orthorhombic B4Fe, (101) slab, outermost layer B, subsurface B and Fe | DFT (r2SCAN) | B surface-atom displacement along the outward normal, referenced to the slab center: -0.02 Å